Calculated properties

With PBEsol, we obtain for MnRuNiAl (F4̄3m, No. 216) (ε_[001] = +1.5%, uniaxial) (remark: without LO-TO splitting) a highest optical phonon frequency at Γ of 329 1/cm. With SOGGA, we obtain for Mg3Hf3Ni5Pd (Cmm2) a density of states within about 0.4 eV of the Fermi energy of 0.609 states/eV per atom and a ΔH_mix relative to MgHfPd₂ (P4/mmm) and MgHfNi₂ (P4/mmm) of 3.127 meV per atom.